Crystal & Symmetry & System & Functional & Remark & Result \\
\hline
Pd7B3 & P63mc & interstitial C (C_i) & PBEsol & - & binding energy of one added C atom -2.56 eV; volume that one added C atom takes up 9.0 Å³; change of the cell's net moment with one C atom added 0.00 μB \\
SrNb8O14 & Pbam & interstitial C & PBEsol & may include the filling of a band & binding energy of one added C atom -0.26 eV \\
TaHf4N4 & I4/m & interstitial C (C_i) & r2SCAN & - & binding energy of one added C atom 1.61 eV; volume that one added C atom takes up 3.0 Å³; change of the cell's net moment with one C atom added 0.00 μB \\
Y5Si3 & P63/mcm & interstitial C (C_i) & r2SCAN & - & binding energy of one added C atom 0.84 eV; volume that one added C atom takes up 3.6 Å³; change of the cell's net moment with one C atom added 0.00 μB \\
ZrHf5N5 & C2/m & interstitial C (C_i) & r2SCAN & - & binding energy of one added C atom 2.36 eV; volume that one added C atom takes up 2.0 Å³; change of the cell's net moment with one C atom added 0.00 μB \\
CdHgTe2 & R3m & interstitial C (C_i) & r²SCAN+rVV10 & with the framework broken & binding energy of one added C atom -4.97 eV \\
C49-titanium disilicide & - & interstitial C (C_i) & r2SCAN & - & binding energy of one added C atom -2.52 eV; volume that one added C atom takes up 9.8 Å³; change of the cell's net moment with one C atom added 0.00 μB \\
Zn4Te3Se & P-43m & interstitial C (C_i) & r2SCAN & - & binding energy of one added C atom -4.90 eV; volume that one added C atom takes up 16.5 Å³; change of the cell's net moment with one C atom added 2 μB \\
ZrAl4C4 & P-3m1 & interstitial C & r2SCAN & - & binding energy of one added C atom -2.53 eV; volume that one added C atom takes up 11.8 Å³; change of the cell's net moment with one C atom added 0.00 μB \\
Pd9Si2 & Pnma & interstitial C (C_i) & r2SCAN & - & binding energy of one added C atom -1.51 eV; volume that one added C atom takes up 5.3 Å³; change of the cell's net moment with one C atom added 0.00 μB \\
beta-digallium triselenide & - & interstitial C (C_i) & r2SCAN & - & binding energy of one added C atom -3.64 eV; volume that one added C atom takes up 14.2 Å³; change of the cell's net moment with one C atom added 0.00 μB \\
RuNiS4 & P21/c & interstitial C (C_i) & r2SCAN & with the framework broken & binding energy of one added C atom -4.32 eV \\
Ni3Si4 & R-3m & interstitial C (C_i) & r2SCAN & with the framework broken & binding energy of one added C atom -1.74 eV \\
Mn4Ni15Ga & P4/mmm & interstitial C & r2SCAN & - & binding energy of one added C atom -0.34 eV; volume that one added C atom takes up 7.7 Å³; change of the cell's net moment with one C atom added -1.08 μB \\
Mo5C2 & C2/c & C self-interstitial (C_i) & r2SCAN & - & binding energy of one added C atom 0.30 eV; volume that one added C atom takes up 5.4 Å³; change of the cell's net moment with one C atom added 0.00 μB \\
tetragonal Nb4N3 & - & interstitial C (C_i) & r2SCAN & - & binding energy of one added C atom 0.48 eV; volume that one added C atom takes up 3.5 Å³; change of the cell's net moment with one C atom added 0.00 μB \\
Zr4HfN5 & I4/m & interstitial C (C_i) & r2SCAN & - & binding energy of one added C atom -3.89 eV; volume that one added C atom takes up 11.0 Å³; change of the cell's net moment with one C atom added 0.00 μB \\
VP4 & C2/c & interstitial C & r2SCAN & with the framework broken & binding energy of one added C atom -2.58 eV \\